Simulation summary

TaNb4Fe (C2/m)
functional: r2SCAN+rVV10
remark: doubtful: it includes the strain energy of another functional's geometry
alloy formation enthalpy from the C2/m parent compounds Ta5Fe and Nb5Fe: 14.76 meV atom⁻¹